Simulation summary

Calculations on Pd3AgTe (P2_1/m) with r²SCAN yield an abs. cross section per particle volume (small sphere in water, 400–700 nm) of 19 μm²/μm³ and an abs. cross section per particle volume (small sphere in water, 700–1350 nm) of 5.0 μm²/μm³.